Formula	Space group	System	Theory	Result	expt.
ZrSi2	P6422	-	r2SCAN	density ρ 4.907 g/cm^3; average nearest-neighbor distance 2.693 Å; length of lattice vector a 5.005 Å; c-axis lattice parameter 6.896 Å; mean distance between the zirconium site and the 10 closest atoms 2.830 Å	ZrSi2 (orthorhombic, Cmcm): density 4880 kg/m³
manganese cobalt silicide (Mn₃Co₄Si)	No. 123	-	r2SCAN	density ρ 7.903 g/cm^3; average nearest-neighbor distance 2.421 Å; length of lattice vector a 5.636 Å; c-axis lattice parameter 2.836 Å; mean distance between the silicon site and the 8 closest atoms 2.395 Å	-
Li₅Co₂S₄Br	No. 44	-	PBEsol	density ρ 3.088 g/cm^3; average nearest-neighbor distance 2.374 Å; length of lattice vector a 8.150 Å; length of lattice vector b 8.153 Å; c-axis lattice parameter 5.837 Å; avg. 1NN shell distance (Li site) 2.846 Å	-
intermetallic ScTiFe₂	No. 123	-	PBEsol	density ρ 6.309 g/cm^3; average nearest-neighbor distance 2.561 Å; length of lattice vector a 2.984 Å; c-axis lattice parameter 6.047 Å; mean distance between the iron site and the 13 closest atoms 2.730 Å	-
intermetallic Ni₆FeIr	No. 164	-	r2SCAN	density ρ 11.05 g/cm^3; average nearest-neighbor distance 2.487 Å; length of lattice vector a 5.041 Å; c-axis lattice parameter 8.197 Å; mean distance between the nickel site and the 12 closest atoms 2.516 Å	-
CI2Se4	Pna21	-	HSE06+D3	density ρ 4.326 g/cm^3; average nearest-neighbor distance 2.178 Å; length of lattice vector a 22.33 Å; length of lattice vector b 4.545 Å; c-axis lattice parameter 8.800 Å; avg. 1NN shell distance (I site) 2.756 Å	-
B₈AsP₃Sb₄	No. 5	-	r2SCAN	density ρ 5.190 g/cm^3; average nearest-neighbor distance 2.052 Å; length of lattice vector a 6.976 Å; length of lattice vector b 9.744 Å; c-axis lattice parameter 6.980 Å; interaxial angle β in the conventional cell 90.00 degrees	-
lanthanum yttrium lithium oxide (La₂YLi₃O₆)	No. 12	-	PBEsol	density ρ 4.038 g/cm^3; average nearest-neighbor distance 1.925 Å; length of lattice vector a 15.47 Å; length of lattice vector b 3.637 Å; c-axis lattice parameter 7.215 Å; interaxial angle β in the conventional cell 101.5 degrees	-
Au3Ag4Cu2In3	P3m1	-	r2SCAN	density ρ 11.53 g/cm^3; average nearest-neighbor distance 2.797 Å; length of lattice vector a 3.050 Å; c-axis lattice parameter 26.71 Å; mean distance between the indium site and the 12 closest atoms 2.965 Å	-
Ag₃TeO₃F₃	No. 146	-	r2SCAN	density ρ 6.521 g/cm^3; average nearest-neighbor distance 2.060 Å; length of lattice vector a 5.958 Å; c-axis lattice parameter 13.82 Å; mean distance between the tellurium site and the 3 closest atoms 1.856 Å	-
indium gallium yttrium nitride (In₂GaYN₄)	No. 38	-	r2SCAN	density ρ 6.069 g/cm^3; average nearest-neighbor distance 2.065 Å; length of lattice vector a 3.510 Å; length of lattice vector b 7.125 Å; c-axis lattice parameter 9.723 Å; mean distance between the yttrium site and the 4 closest atoms 2.206 Å	-
Au₄Al₄TeSe₇	No. 6	-	PBEsol	density ρ 6.344 g/cm^3; average nearest-neighbor distance 2.432 Å; length of lattice vector a 7.594 Å; length of lattice vector b 7.960 Å; c-axis lattice parameter 7.674 Å; interaxial angle β in the conventional cell 117.2 degrees	-
ReSnTeS2Se	Cm	-	r2SCAN+rVV10	density ρ 6.732 g/cm^3; average nearest-neighbor distance 2.478 Å; length of lattice vector a 11.98 Å; length of lattice vector b 7.035 Å; c-axis lattice parameter 8.940 Å; interaxial angle β in the conventional cell 131.1 degrees	-
intermetallic Co₃Pb₂Al	No. 139	-	PBEsol	density ρ 11.38 g/cm^3; average nearest-neighbor distance 2.616 Å; length of lattice vector a 4.378 Å; c-axis lattice parameter 18.84 Å; mean distance between the lead site and the 8 closest atoms 2.734 Å	-
ZnZrF₆ (zinc hexafluorozirconate)	No. 163	-	PBEsol	density ρ 3.994 g/cm^3; average nearest-neighbor distance 2.014 Å; length of lattice vector a 5.201 Å; c-axis lattice parameter 9.604 Å; mean distance between the zirconium site and the 6 closest atoms 2.012 Å	-
InSe (indium monoselenide)	No. 186	-	r2SCAN+D3(BJ)	density ρ 5.433 g/cm^3; average nearest-neighbor distance 2.643 Å; length of lattice vector a 4.022 Å; c-axis lattice parameter 33.81 Å; mean distance between the indium site and the 4 closest atoms 2.679 Å	InSe (rhombohedral, R3m): density 5.53 g/cm³
iron copper germanide (FeCuGe)	No. 63	-	PBEsol	density ρ 8.776 g/cm^3; average nearest-neighbor distance 2.408 Å; length of lattice vector a 4.059 Å; length of lattice vector b 7.022 Å; c-axis lattice parameter 5.099 Å; mean distance between the germanium site and the 11 closest atoms 2.557 Å	-
HgAlSbS	No. 160	-	r2SCAN	density ρ 5.682 g/cm^3; average nearest-neighbor distance 2.464 Å; length of lattice vector a 4.317 Å; mean distance between the mercury site and the 4 closest atoms 2.708 Å	-
ZnInGaSnN₄	No. 38	Cm order with 50% unlike pairs	r2SCAN	density ρ 6.515 g/cm^3; average nearest-neighbor distance 2.012 Å; length of lattice vector a 6.773 Å; length of lattice vector b 6.714 Å; c-axis lattice parameter 9.521 Å	-
Pb2Hg5SeTe6	R3m	-	PBEsol	density ρ 9.535 g/cm^3; average nearest-neighbor distance 3.020 Å; length of lattice vector a 4.294 Å; c-axis lattice parameter 74.01 Å; mean distance between the mercury site and the 6 closest atoms 3.007 Å	-
scandium indium gold selenide (Sc₂InAuSe₄)	No. 10	-	r2SCAN	density ρ 6.235 g/cm^3; average nearest-neighbor distance 2.748 Å; length of lattice vector a 6.751 Å; length of lattice vector b 3.931 Å; c-axis lattice parameter 7.885 Å; interaxial angle β in the conventional cell 114.0 degrees	-
Mg4Sb2S	I4/mmm	-	r2SCAN	density ρ 3.713 g/cm^3; average nearest-neighbor distance 2.544 Å; length of lattice vector a 4.763 Å; c-axis lattice parameter 14.70 Å; mean distance between the magnesium site and the 2 closest atoms 2.523 Å	-
Co3CuNi2	P3m1	-	PBEsol	density ρ 9.404 g/cm^3; average nearest-neighbor distance 2.426 Å; length of lattice vector a 2.453 Å; c-axis lattice parameter 12.13 Å; mean distance between the copper site and the 12 closest atoms 2.489 Å	-
Hf3ZrS4Se4	P-3m1	-	r2SCAN+D3(BJ)	density ρ 6.245 g/cm^3; average nearest-neighbor distance 2.605 Å; length of lattice vector a 3.691 Å; c-axis lattice parameter 24.13 Å; mean distance between the zirconium site and the 6 closest atoms 2.670 Å	-